DFT results

- amorphous In-Ga-Zn oxide (In:Ga:Zn = 10:1:1), In atom (bonded to 5 O; to 6 O without the defect; 3.82 Å from the defect) at interstitial H (charge +1; as a hydroxyl; nearest metals Zn at 2.5 Å, In at 2.8 Å, In at 2.9 Å, In at 3.0 Å and In at 3.0 Å): HSE06 on r²SCAN geometries (remark: such values missed their lab check, which had only other elements; a learned potential made the glass; the structure isn't a minimum in HSE06; includes a lasting rearrangement of the glass; the sign means little, as η is near 1) C_Q(¹¹⁵In) -283 MHz
- SiO2 on diamond(111), model's 24 Si atoms bonded to four O in the amorphous SiO2 in a stack: PBEsol on HSE06 geometries (remark: atoms' shifts narrowly missed their lab check; one small model of the interface; the frozen core made Si's shifts 12% too large in test molecules) average initial-state Si 2p core-level shift relative to the mean binding energy inside the amorphous SiO2 -0.59 eV, min ΔEB(Si 2p, initial state) relative to the amorphous SiO2 interior mean -1.31 eV, highest initial-state Si 2p CLS from the average line in the interior of the amorphous SiO2 0.18 eV
- 4H-SiC (space group P6_3mc, no. 186), Y_Si center, Si_k site, net magnetic moment 1 μB when the charge is 0 and 0 μB when it is -1: hybrid DFT (HSE06) (0/−) acceptor level above the valence band 0.78 eV, (0/−) acceptor level below the conduction band 2.36 eV
- NH3-mediated Ge–Si bond hydrolysis in Ge(SiH3)2(OH)–SiH3 (SiGe cluster model) in water, associative pathway, 3 additional explicit waters, etchant concentration 1 mol/L: LC-ωPBE-D3(BJ)/SMD//B3LYP-D4 (remark: this method missed its lab check; no saddle was found, so a constrained structure stands in for it) Gibbs free energy change ΔG on going from the separated reactants to the second TS (Ge–Si scission) at 25 °C 129.4 kJ mol⁻¹
- AlHMe2 adsorbed on bare monoclinic HfO2(-111), coverage 0.76 per nm², intact: r²SCAN+rVV10 sum of the net atomic Bader charges over the adsorbate 0.14 e, adsorption-induced vacuum level shift 0.14 eV
- aqueous cleavage of the Si-As bond of SiH2(OH)-AsH2 (a cluster model of arsenic-doped silicon) by water (helped by NH3), associative pathway, 3 additional explicit waters, etchant concentration 1 mol/L: ωB97M-V/C-PCM//B3LYP-D4 (remark: this method missed its lab check) Gibbs free energy of the product complex relative to the separated reactants at 25 °C -33.8 kJ mol⁻¹
- monoclinic HfO2(001) film on an amorphous SiO2 substrate, Hf atom (bonded to 5 O at 1.96 to 2.40 Å; 1.8 Å from the defect's centre; 1.3 Å into the monoclinic HfO2 from the interface) at an O vacancy (charge -2; 2.5 Å into the monoclinic HfO2 from the interface) in a stack: r²SCAN ΔSCF on HSE06 geometries (remark: atoms' shifts narrowly missed their lab check; one small model of the interface; the frozen core made Hf's shifts 21% too large in test molecules) Hf 4f binding energy shift with respect to the average peak position within the monoclinic HfO2 without the defect -2.59 eV
- Ge vacancy near the SiO2/Si0.75Ge0.25(001) interface (Si0.75Ge0.25 strained to Si), 4.7 angstroms inside the Si0.75Ge0.25 from interface 2, at a site with 1 Ge and 3 Si bonds: hybrid DFT (HSE06) (remark: one site in one model; one charge is only metastable; this method missed its lab check) energy of the +2/+1 transition level relative to the valence-band edge of Si0.75Ge0.25 -0.40 eV, energy from the +2/+1 defect transition level up to the Si0.75Ge0.25 CBM 1.31 eV, E(+2/+1) − EV, with EV of amorphous SiO2 4.01 eV, trap depth below the conduction band of amorphous SiO2, +2/+1 transition 3.46 eV
- a single Cu adatom on monolayer h-BN under 1.5% of biaxial tension: r²SCAN+rVV10 (remark: this method missed its lab check on barriers) Ed (hopping, easiest direction) 0.149 eV
- gas-phase ion-pair formation e⁻ + AsH(OiPr)2 → AsH(OiPr)⁻ + OiPr⁺ (rearranged) + e⁻: PBE0-D3(BJ)//ωB97X-D3(BJ) (remark: not checked against measurements) thermodynamic threshold (T = 0 K) 7.67 eV
- reaction Rh(C2H4)2(acac)* → Rh(C2H4)2* + acac* on Rh(111) precovered with 7.6 CO per nm², 1.57 nm² cell, acac: acetylacetonate: harmonic transition-state theory on RPBE//rev-vdW-DF2 (remark: the barrier may be far too high, as the path may not begin at the reactant's lowest pose; DFT didn't follow the whole path; may be too fast, as any rise to the separated fragments isn't counted; the reactant is unbound in this method, so this means little) 200 °C forward rate constant, log10(k/s⁻¹) 3.7, 300 °C forward rate constant, log10(k/s⁻¹) 5.6, 400 °C forward rate constant, log10(k/s⁻¹) 6.9
- V_O near the a-SiO2/a-InGaZnO4 interface, 0.8 Å into the amorphous InGaZnO4 from interface 1, total charge +2, reaction: among the atoms of H in the O vacancy + H on a nearby anion, a step that breaks Zn-O, Zn-O, O-H and Si-H and forms Ga-O, Zn-O, Zn-O, O-H and Si-H: HISS + transition-state theory with a kT/h prefactor (remark: one path at one site in one model; a more direct path may be much lower; may include a change elsewhere in the stack; only one step of a longer route, starting from an intermediate; not checked against measurements) log10(k_rev/s⁻¹) with zero-point energy correction at 125 °C 1.8, log10(k_rev/s⁻¹) with zero-point energy correction at 400 °C 6.6